We ran r2SCAN meta-GGA on Ru3Sb2Ti2 (R3m) and found that its me* (∥ ab) is 0.90 m_0 and its c-axis electron effective mass is 0.64 m_0.
When RuZr3 (P4/mmm) is calculated with r2SCAN meta-GGA, the perceptual lightness L* is 79, the CIE 1976 a* coordinate is 0.00, the CIELAB b* is 0.00 and the C* is 0.00.
We ran r2SCAN+rVV10 on Cl6Fr2Np (P-3m1) and found that its E_f is -2.37 eV atom⁻¹.
We ran r2SCAN+rVV10 on AsMnSe4 (C2/m) (remark: metallic, and in good metals electrons carry most of the heat) and found that its B/G is 1.83, its compressional wave velocity is 3.44 km s⁻¹, its S-wave velocity VS is 1.93 km s⁻¹, its average sound velocity is 2.15 km s⁻¹, its Debye temperature is 227 K and its κL,min is 0.51 W m-1 K-1.
When Cu2O7Sr3 (I4/mmm) is calculated with r2SCAN meta-GGA, the density of states at the Fermi level is 0.37 per eV per atom.
When F6Hg3P (P-31m) is calculated with r2SCAN meta-GGA, the perceptual lightness L* is 85, the CIE 1976 a* coordinate is 0.00, the CIELAB b* is 2 and the C* is 2.
When CePb2S4 (Pbam) is calculated with r2SCAN+rVV10, the E above hull is 50 meV/atom, the cohesion energy is 4.49 eV atom⁻¹, the calculated density is 6.10 g cm⁻³ and the formation energy with SOC is -1.151 eV atom⁻¹.
When MgRb2Se6Zr2 (C2/m) is calculated with r2SCAN+rVV10 shifted to the HSE06 gap, the computed onset energy in excess of the band gap Eg is 0.56 eV, the direct absorption edge (α = 10 μm⁻¹) is 2.58 eV, the direct optical absorption coefficient α at λ = 589 nm is 0.00 per μm and the ideal solar cell efficiency η (thickness L = 0.5 μm, direct absorption) is 10.1 %.
We ran r2SCAN meta-GGA on sodium thallide (P63/mmc) and found that its calculated density is 6.37 g cm⁻³.
When Ta2PdS5 (Cmcm) is calculated with r2SCAN+rVV10, the perceptual lightness L* is 64, the CIE 1976 a* coordinate is 2, the CIELAB b* is -4 and the C* is 5.
We ran r2SCAN meta-GGA on C2MgSnTi4 (P-6m2) and found that its reflectance (λ = 450 nm) is 39 %, its reflectance (λ = 550 nm) is 46 %, its reflectance (λ = 633 nm) is 51 % and its reflectance (λ = 650 nm) is 52 %.
When Al9S16Zn3 (R3m) is calculated with r2SCAN meta-GGA, the average Bader charge of Zn is 0.98 e, the average Bader charge of Al is 2.34 e and the average Bader charge of S is -1.50 e.
We ran r2SCAN+rVV10 on Ca3PSb (R3c) and found that its 5s-projected electron count per Sb site in the occupied bands is 1.8, its normalized first moment of the occupied Sb 5s projected density of states about the VBM is -8.01 eV, its 5p-projected electron count per Sb site in the occupied bands is 4.9, its normalized first moment of the occupied Sb 5p projected density of states about the VBM is -1.05 eV, its 3p-projected electron count per P site in the occupied bands is 5.0 and its normalized first moment of the occupied P 3p projected density of states about the VBM is -1.53 eV.
We ran r2SCAN meta-GGA on HfFeCo2 (R-3m) and found that its size of the spin moment per hafnium atom with spin-orbit interaction included is 0.38 μB, its size of the spin moment per cobalt atom with spin-orbit interaction included is 1.50 μB and its net μ_spin (SOC) is 4.60 μB per formula unit.
When CoNiTiZn (F-43m) is calculated with r2SCAN meta-GGA, the compression modulus is 171 GPa.
When Ge3NiSc (Cmmm) is calculated with r2SCAN meta-GGA, the perceptual lightness L* is 80, the CIE 1976 a* coordinate is 0.00, the CIELAB b* is 4 and the C* is 4.